Computed values

Task: estimate the optB88-vdW result for monoclinic ZrHfN in Pm (+0.75% (001) biaxial strain).
Answer: near-Fermi-level density of states (DOS, window half-width ≈ 0.4 eV) 0.513 states/eV per atom

Task: estimate the r2SCAN result for rhombohedral ZrHfAl4C5 in R3m ((0001) biaxial strain, ε∥ = -3%, ε⊥ = 0).
Answer: near-Fermi-level density of states (DOS, window half-width ≈ 0.4 eV) 0.149 states/eV per atom, strain energy Es 38.31 meV per atom and average in-plane stress (tensile positive) -18.26 GPa